First-principles data

crystal; case; functional; hydrogen–fluorine distance for the bond that the reaction forms [Å]; Mayer bond order of the H–F bond formed in the reaction
product complex for the gas-phase protonolysis reaction WF6 + H2O2 → W(OOH)F5 + HF; singlet; ωB97X-D3(BJ); 0.94; 0.91